First-principles data

With PET-OMat-S (machine-learned potential), we obtain for tetragonal WCo6 (#139) a C44 of 147.0 GPa, a Hill-averaged Poisson ratio of 0.302, a speed of sound (longitudinal, polycrystalline) of 5.521 km/s, a polycrystalline transverse sound velocity of 2.942 km/s and a θD from the mean sound velocity of 432.2 K.
In experiments on AgGaSe2 (chalcopyrite, I-42d), the Debye temperature is 156 K. With SevenNet-0 (machine-learned potential), we obtain for tetragonal AgGaSe2 (#84) a C44 of 1.04 GPa, a Hill-averaged Poisson ratio of 0.282, a speed of sound (longitudinal, polycrystalline) of 1.623 km/s, a polycrystalline transverse sound velocity of 0.895 km/s and a θD from the mean sound velocity of 90.59 K.
Calculations on trigonal SnIn4Se7 (#164) with r²SCAN+rVV10 yield a C44 of 12.33 GPa and a Hill-averaged Poisson ratio of 0.298.
Calculations on In4NP2As (P3m1) with PET-MAD-S 1.6 (machine-learned potential) yield a C44 of 26.03 GPa, a Hill-averaged Poisson ratio of 0.312, an empirically predicted hardness HV of 4.618 GPa, a speed of sound (longitudinal, polycrystalline) of 4.566 km/s, a polycrystalline transverse sound velocity of 2.386 km/s and a θD from the mean sound velocity of 277.2 K.
With PET-OMat-S (machine-learned potential), we obtain for tetragonal Cu2CdPbTe4 (#121) a C44 of 18.00 GPa, a Hill-averaged Poisson ratio of 0.355, a speed of sound (longitudinal, polycrystalline) of 3.090 km/s, a polycrystalline transverse sound velocity of 1.466 km/s and a θD from the mean sound velocity of 154.8 K.
With SG4, we obtain for tetragonal PbHg2ZnTe4 (#82) a C44 of -5.01 GPa.
With DFT-r2SCAN, we obtain for MgCuNiIn (F-43m) a C44 of 79.61 GPa, a Hill-averaged Poisson ratio of 0.314, a speed of sound (longitudinal, polycrystalline) of 4.821 km/s, a polycrystalline transverse sound velocity of 2.510 km/s and a θD from the mean sound velocity of 339.6 K.
Calculations on cubic Co2MgSi (#225) with DFT (LDA) yield a C44 of 118.9 GPa, a Hill-averaged Poisson ratio of 0.279, a speed of sound (longitudinal, polycrystalline) of 7.167 km/s, a polycrystalline transverse sound velocity of 3.969 km/s and a θD from the mean sound velocity of 594.8 K.